With ωB97M-V//ωB97X-D3(BJ), we obtain for the gas-phase dissociative ionization e⁻ + Sb(vinyl) → Sb + C2H3⁺ + 2 e⁻ (remark: not checked against measurements) a thermochemical threshold energy at 0 K of 10.97 eV.

With RPBE//rev-vdW-DF2, we obtain for the reaction Ru(acac)* + H* → Ru* + Hacac* on Ru(10-15) (Hacac: acetylacetone (enol), acac: acetylacetonate) (remark: this method puts whole depositions too far uphill) a reaction energy (each species adsorbed separately) of 0.41 eV.

Calculations on the reaction C2F3O2* + H* → CF3COOH at a full inhibitor layer of CF3COOH (bound by CF3COOH + OH* → C2O2F3* + H2O; 3.4 per nm²) on amorphous SiO2 surface bearing 4.1 OH groups per nm² (1.45 nm² cell) with transition-state theory on optB88-vdW//r²SCAN+rVV10 (remark: r2SCAN+rVV10 missed its lab check on layers' densities and losses; one patch of a glass that a learned potential made; the adsorbed product is no minimum; the slab has a lower form) yield a Arrhenius activation energy of desorption of the gaseous product (250 °C) of 0.66 eV and a log10 of the rate constant of desorption of the gaseous product in s⁻¹ (250 °C) of 10.8.

Calculations on the protonolysis reaction Zn(C2H5)2 + (CH3)2NNH2 → Zn(CH3N(CH3)NH)(C2H5) + C2H6 in the gas phase with PW6B95-D3(BJ)//ωB97X-D3(BJ) yield a reaction enthalpy at 298 K of -51.1 kJ/mol.

Calculations on an interstitial Rh atom (Rh_{i}) in monoclinic hafnia in P21/c (net spin 1 μB at charge +2 and 0 μB at charge +1) with HSE06 yield a mass-weighted displacement ΔQ between the charge states (+2/+1) of 2.44 amu^½ Å and a largest displacement of an atom between the charge states (+2/+1) of 0.16 Å.

With transition-state theory on PBEsol with r²SCAN+rVV10's prefactor, we obtain for a single Ru adatom on the Mo(110) surface alloy with 25 at.% Ge in the outermost layer (remark: not checked against measurements; the added element's arrangement is assumed) a rate per path of hopping in the easiest direction (25 °C) of 0.40 s⁻¹, a rate per path of hopping in the easiest direction (100 °C) of 140 s⁻¹, a rate per path of hopping in the easiest direction (250 °C) of 110000 s⁻¹ and a rate per path of hopping in the easiest direction (400 °C) of 4.2e+06 s⁻¹.

Calculations on tricarbonyl(trimethylenemethane)ruthenium adsorbed on a full inhibitor layer of trimethoxy(propyl)silane (bound by Si(nPr)(OMe)3 → SiC6H15O3* + ½ H2; 1.8 per nm²) on clean (111) surface of platinum (1.67 nm² cell) with rev-vdW-DF2//r²SCAN+rVV10 (remark: not checked against measurements) yield a molecular adsorption energy (negative if bound) of -0.45 eV.

With RPBE + defect scattering theory, we obtain for off-center substitutional Cl at the Hf site in orthorhombic HfSi2 (hafnium disilicide) in Cmcm (remark: not checked against measurements) a residual resistivity in the dilute limit (averaged over directions) of 75.9 μΩ cm per at.%.

With HSE06 on r²SCAN geometries, we obtain for an O atom (neighbours In at 2.10 Å (which has 4 O), In at 2.20 Å (6 O), In at 2.21 Å (5 O), In at 2.29 Å (6 O); 3.2 Å from the defect) at an O vacancy (charge +1; the missing O was bonded to 3 In; nearest metals In at 1.9 Å, In at 2.1 Å, In at 2.2 Å, Zn at 3.5 Å and Zn at 3.6 Å) in amorphous In-Zn oxide (In:Zn = 2:1) (remark: not checked against measurements; a learned potential made the glass; the structure isn't a minimum in HSE06; it may ionize in a larger cell; this form is never the stable one in HSE06) an isotropic ¹⁷O hyperfine coupling of -52.1 MHz, a principal ¹⁷O hyperfine value (smallest in size) of -42.3 MHz, a principal ¹⁷O hyperfine value (middle in size) of -42.8 MHz and a principal ¹⁷O hyperfine value (largest in size) of -71.1 MHz.

With r²SCAN with a full core hole, we obtain for an O atom (neighbours Zn at 2.02 Å (which has 4 O), Zn at 2.04 Å (4 O), In at 2.06 Å (5 O), In at 2.16 Å (6 O)) in amorphous InGaZnO4 (a-InGaZnO4) (defect-free, quenched sample 4, 1 eV broadening, energy scale calibrated to ZnO's measured peak) (remark: not checked against measurements; a learned potential made the glass) a peak cross-section of the O K-edge absorption (1st of 3 peaks) of 0.99 Mb, a peak cross-section of the O K-edge absorption (2nd of 3 peaks) of 0.82 Mb and a peak cross-section of the O K-edge absorption (3rd of 3 peaks) of 0.72 Mb.

Calculations on the reaction IrCp(CO)* → Ir(Cp)* + CO* on Ir(111) with rev-vdW-DF2 (remark: this method puts whole depositions too far uphill) yield a reaction energy (each species adsorbed separately) of -0.37 eV.

With r2SCAN, we obtain for an O atom (bonded to 3 In and 1 Zn; 3.21 Å from the defect) at interstitial H (charge +1; as a hydroxyl; nearest metals Zn at 2.3 Å, Ga at 2.4 Å, Zn at 2.7 Å, In at 2.8 Å and Ga at 2.9 Å) in amorphous InGaZnO_x (In/Ga/Zn molar ratio 3/1/2) (remark: not checked against measurements; a learned potential made the glass; without the cell's charged background, about 0.2 eV higher per unit of positive charge; with the core hole its sign may differ) an initial-state O 1s binding-energy shift (relative to its element's mean in the defect-free film) of 0.23 eV and an initial-state O 1s binding-energy shift (relative to the same atom without the defect) of 0.17 eV.